1. SrAl2P2 (R-3m): AFQMC cohesive energy E<sub>c</sub> 4.035 eV atom⁻¹
2. Sr3AsIBr2 (P4/mmm, tetragonal): AFQMC cohesive energy E<sub>c</sub> 3.717 eV atom⁻¹
3. rhombohedral perovskite BiAlO<sub>3</sub>: AFQMC cohesive energy E<sub>c</sub> 5.173 eV atom⁻¹
4. LiBaP (P-6m2): AFQMC cohesive energy E<sub>c</sub> 3.389 eV atom⁻¹